First-principles data

| Formula | System | Theory | Remark | Result |
|---|---|---|---|---|
| In-Ga-Zn oxide (amorphous, 1:1:2 metal atomic ratio) | O atom (bonded to 2 In and 2 Zn; 3.96 Å from the defect) at interstitial H (charge -1; as H on metal; nearest metals Zn at 1.8 Å, Zn at 1.8 Å, Zn at 2.5 Å, Zn at 2.7 Å and In at 3.0 Å) | LAK on r2SCAN geometries | such values missed their lab check; a learned potential made the glass; usually not the lowest form at this charge | C_Q(¹⁷O) -2.01 MHz |
| GaP (F-43m) with Te on 1.56% of the P sites (3.9×10²⁰ cm⁻³) | periodic array of neutral dopants, at the undoped r2SCAN lattice, no spin-orbit coupling | r2SCAN | not checked against measurements | height of the L valley above the bottom of the conduction band in the pure host 0.184 eV; change with doping in the height of the L valley above the conduction band edge 0.016 eV; Γ-valley energy relative to the conduction band minimum in the undoped host 0.486 eV; Gamma-valley energy shift with respect to the CB edge due to doping 0.013 eV |
| amorphous indium gallium oxide with an atomic In:Ga ratio of 1:2 | O atom (bonded to 2 In and 2 Ga at 1.91 to 2.27 Å), defect-free, quenched sample 7 | HSE06 on r2SCAN geometries | such values missed their lab check; a learned potential made the glass | C_Q(¹⁷O) -3.38 MHz |
| amorphous indium gallium oxide with an atomic In:Ga ratio of 3:1 | Ga atom (bonded to 4 O at 1.85 to 1.92 Å), defect-free, quenched sample 7 | HSE06 on r2SCAN geometries | such values missed their lab check; a learned potential made the glass | ⁷¹Ga quadrupolar coupling constant C_Q 14.9 MHz |
| Si-N bond scission by aqueous HF in SiF₃-NHSiF₃ (a model cluster for Si3N4) | 3 further explicit waters, etchant at 1 mol/L, an alternative to the lowest path found, associative path | r2SCAN-D4/SMD//B3LYP-D4 | this method missed its lab check; ωB97M-V's Si-N barriers are far below those from measured etch rates | activation free energy at 25 °C (largest rise from the reactants or any earlier minimum) 28.3 kJ mol⁻¹ |
| 4-atom niobium cluster on the (110) surface of tantalum | lowest form found, unreacted with the surface | PBEsol | the same calculation in r2SCAN+rVV10 missed its lab check | cluster binding energy per atom vs. separated adatoms on the surface (positive = bound) 0.69 eV; energy to remove one atom from the cluster as an isolated adatom 1.04 eV; per-atom energy with the bulk metal as zero 0.51 eV; E_2 + E_2 − EN (adsorbed clusters, N the total number of atoms) 1.16 eV |
| 4H-silicon carbide | defect pair of a Mg-on-Si substitution and a P-on-C substitution (MgSi–PC), 4H polytype, charge 0, spin 1/2, on the quasi-cubic site of C and the quasi-cubic site of Si, about Cs symmetry, nucleus: C with 3 Si at 1.85 to 1.88 Å and 1 Mg at 2.13 Å, with the most spin | HSE06 | - | ¹³C hyperfine tensor eigenvalue with the smallest absolute value -1.43 MHz; intermediate-magnitude principal value of the ¹³C hyperfine tensor -1.71 MHz; ¹³C hyperfine tensor eigenvalue with the largest absolute value 155 MHz; core-polarization correction to the ¹³C Fermi-contact hyperfine coupling -60.7 MHz |
| initially bare Al(110), then modified (added Cl: 6.7 per nm²) | recoil ejection of Al from the surface, kick along the outward normal to the Al atom, which has 7 Al-Al and 2 Al-Cl bonds to the surface and lies 2.08 Å below the highest atom, 0.90 nm² cell at 0 K | r2SCAN | - | mean length of its Al–Al bonds with the surface prior to the kick 2.85 Å; mean length of its Al-Cl bonds to the surface before the kick 2.44 Å; initial Bader charge of the Al recoil atom 0.72 e; mean Bader charge on the bonded Al neighbors before the kick 0.14 e; mean Bader charge on the bonded Cl neighbors before the kick -0.85 e |